First-principles data

When a zinc substitutional on aluminum (Zn_{Al}) in platinum dialuminide (PtAl2) in Fm-3m, no. 225 (chemical potentials bounded by the elemental phases or spontaneous vacancy formation, competing compounds not considered) is calculated with optB86b-vdW on r²SCAN geometries (remark: not checked against measurements), the solution energy (Pt-rich, Zn from bulk Zn) is -0.52 eV and the solution energy (Al-rich, Zn from bulk Zn) is 0.81 eV.

We ran DD-PBE0 on r²SCAN geometries on one additional Ag atom in an amorphous SiOₓ network with x = 1.5 (q = +1, E_F = E_g/2 above the VBM, average of the lowest-energy sites of all cells) (remark: not checked against measurements; the glass is a bond-switching model) and found that its solution energy (against a free Ag atom) is -0.25 eV.

When an aluminum substitutional on silicon (Al_{Si}) in iridium monosilicide (IrSi) in Pnma, no. 62 is calculated with RPBE on r²SCAN geometries (remark: not checked against measurements), the solution energy (against bulk Al and bulk Si) is 0.20 eV.

We ran RPBE on r²SCAN geometries on Sn on Ta's site in TaC in Fm-3m (rich limits set by the pure elements or spontaneous vacancies, ignoring other compounds) (remark: not checked against measurements) and found that its solution energy (Ta-rich, Sn from bulk Sn) is 4.69 eV and its solution energy (C-rich, Sn from bulk Sn) is 4.28 eV.

When a niobium substitutional on silicon (Nb_{Si}) in trimolybdenum silicide (Mo3Si) in Pm-3n, no. 223 is calculated with DFT (r2SCAN) (remark: not checked against measurements), the solution energy (against bulk Nb and bulk Si) is 2.28 eV.

We ran r²SCAN+rVV10 on rescaled r²SCAN geometries on an interstitial boron atom (B_{i}) in pentatitanium trisilicide (Ti5Si3) in P63/mcm, no. 193 (preferred site, B with 6 Ti nearest neighbors, B2H6 as B source and H2 as by-product) (remark: not checked against measurements) and found that its solution energy (without zero-point energy) is -1.08 eV and its solution energy (with zero-point energy from r2SCAN) is -1.42 eV.

We ran PBEsol on r²SCAN geometries on interstitial Y in amorphous ZrB2 (largest-void insertion with ionic relaxation, mean of the per-site values) (remark: not checked against measurements; a learned potential made the glass; the glass settled further at some sites) and found that its solution energy (against bulk Y) is 1.28 eV.

When an interstitial iodine atom (I_{i}) in titanium monosilicide (TiSi) in Pnma, no. 62 (preferred site, I from HI with H2 evolution) is calculated with RPBE on rescaled r²SCAN geometries (remark: not checked against measurements; the lowest interstitial has a host atom off its site, which may take a high barrier to reach; in the undisturbed crystal it would dissolve less, bind to vacancies much more strongly and perhaps move faster; the small cell strains the interstitial, raising its energy), the solution energy (without zero-point energy) is 8.07 eV and the solution energy (with zero-point energy from r2SCAN) is 8.09 eV.

When an extra Ni atom in amorphous SiOₓ with x = 1.5 (charge 0, mean over cells' lowest sites) is calculated with HSE06 on r²SCAN geometries (remark: not checked against measurements; the glass is a bond-switching model), the solution energy (against a free Ni atom) is -1.86 eV.

We ran RPBE on r²SCAN geometries on an aluminum substitutional on zirconium (Al_{Zr}) in zirconium disilicide (ZrSi2) in Cmcm, no. 63 (chemical potentials bounded by the elemental phases or spontaneous vacancy formation, competing compounds not considered) (remark: not checked against measurements) and found that its solution energy (Zr-rich, Al from bulk Al) is 3.48 eV and its solution energy (Si-rich, Al from bulk Al) is 1.82 eV.

When a calcium substitutional on silicon (Ca_{Si}) in titanium disilicide (TiSi2) in Cmcm, no. 63 (most stable of the symmetry-inequivalent sites, chemical-potential limits from the pure elements or the onset of spontaneous vacancies, other compounds neglected) is calculated with RPBE on r²SCAN geometries (remark: not checked against measurements), the solution energy (Ti-rich, Ca from bulk Ca) is 1.97 eV and the solution energy (Si-rich, Ca from bulk Ca) is 2.66 eV.

We ran HSE06 on r²SCAN geometries on interstitial Rh in amorphous Ta3N5 (q = -1, E_F = E_g/2 above the VBM, average of the lowest-energy sites of all cells) (remark: not checked against measurements; a learned potential made the glass; charge or spin leaves the guest in some cells) and found that its solution energy (against a free Rh atom) is -3.73 eV.

We ran RPBE on r²SCAN geometries on V on Ni's site in Ni2Al3 in P-3m1 (remark: not checked against measurements) and found that its solution energy (against bulk V and bulk Ni) is 2.66 eV.

We ran DFT (r2SCAN) on interstitial Au in amorphous Al2O3 (q = -1, E_F = E_g/2 above the VBM, average of the lowest-energy sites of all cells) (remark: not checked against measurements; a learned potential made the glass) and found that its solution energy (against bulk Au) is 2.65 eV and its solution energy (against a free Au atom) is -0.78 eV.

We ran RPBE on r²SCAN geometries on a copper substitutional on rhodium (Cu_{Rh}) in rhodium silicide (RhSi) in Pnma, no. 62 (chemical potentials bounded by the elemental phases or spontaneous vacancy formation, competing compounds not considered) (remark: not checked against measurements) and found that its solution energy (Rh-rich, Cu from bulk Cu) is 1.55 eV and its solution energy (Si-rich, Cu from bulk Cu) is -0.03 eV.

When a tin substitutional on aluminum (Sn_{Al}) in Ti2AlC (titanium aluminum carbide) in P63/mmc, no. 194 is calculated with optB86b-vdW on r²SCAN geometries (remark: not checked against measurements), the solution energy (against bulk Sn and bulk Al) is -0.53 eV.

We ran r²SCAN+rVV10 on rescaled r²SCAN geometries on an interstitial sulfur atom (S_{i}) in TiAlN2 (titanium aluminum nitride) in I41/amd, no. 141 (lowest-energy site, S referenced to gas-phase S2) (remark: not checked against measurements; the small cell strains the interstitial, raising its energy) and found that its solution energy (without zero-point energy) is 5.49 eV and its solution energy (with zero-point energy from r2SCAN) is 5.55 eV.

When a manganese substitutional on tantalum (Mn_{Ta}) in tantalum mononitride (TaN) in P-62m, no. 189 (most stable of the symmetry-inequivalent sites, chemical-potential limits from the pure elements or the onset of spontaneous vacancies, other compounds neglected) is calculated with RPBE on r²SCAN geometries (remark: not checked against measurements; may not be converged with the cell's size), the solution energy (Ta-rich, Mn from bulk Mn) is 1.65 eV and the solution energy (N-rich, Mn from bulk Mn) is -0.32 eV.

We ran DD-PBE0 on r²SCAN geometries on interstitial Rh in amorphous Zn2SiO4 (q = 0, ensemble mean over amorphous models, lowest-energy site in each) (remark: not checked against measurements; a learned potential made the glass; the glass settled further in some cells) and found that its solution energy (against a free Rh atom) is -1.95 eV.

We ran DFT (r2SCAN) on Au on Ti's site in TiB2 in P6/mmm (rich limits set by the pure elements or spontaneous vacancies, ignoring other compounds) (remark: not checked against measurements; may not be converged with the cell's size) and found that its solution energy (Ti-rich, Au from bulk Au) is 7.78 eV and its solution energy (B-rich, Au from bulk Au) is 4.42 eV.

When interstitial Ta in amorphous Ti38B25N37 (largest-void insertion with ionic relaxation, mean of the per-site values) is calculated with PBEsol on r²SCAN geometries (remark: not checked against measurements; a learned potential made the glass; the glass settled further at some sites), the solution energy (against bulk Ta) is -0.76 eV.

We ran optB86b-vdW on r²SCAN geometries on a germanium substitutional on tantalum (Ge_{Ta}) in Ta4N3 (tantalum nitride) in I4/mmm, no. 139 (defect rock-salt structure with ordered vacancies, lowest of the crystallographically distinct sites) (remark: not checked against measurements) and found that its solution energy (against bulk Ge and bulk Ta) is 2.42 eV.

When interstitial W in amorphous Si3N4 (q = +1, E_F = E_g/2 above the VBM, average of the lowest-energy sites of all cells) is calculated with DD-PBE0 on r²SCAN geometries (remark: not checked against measurements; a learned potential made the glass; the guest binds to a flaw of the glass in some cells; the glass settled further in some cells), the solution energy (against a free W atom) is -4.26 eV.

We ran RPBE on r²SCAN geometries on a manganese substitutional on molybdenum (Mn_{Mo}) in molybdenum monocarbide (MoC) in P-6m2, no. 187 (chemical potentials bounded by the elemental phases or spontaneous vacancy formation, competing compounds not considered) (remark: not checked against measurements) and found that its solution energy (Mo-rich, Mn from bulk Mn) is 0.98 eV and its solution energy (C-rich, Mn from bulk Mn) is 0.61 eV.